Computed values

Sc5MnPd4 (P4/mmm) (spins alternating (110) planes) was studied in PBEsol+SOC, where its electronic density of states near the Fermi level (within about 0.4 eV) equals 0.876 states/eV per atom and its maximum absolute local orbital moment equals 0.015 μ_B.